Computed values

Q: What does DFT-r2SCAN give for trigonal PbCaSb₄O₁₂ (space group P3̄1m, trigonal)?
A: The electron effective mass is 0.41 m_e.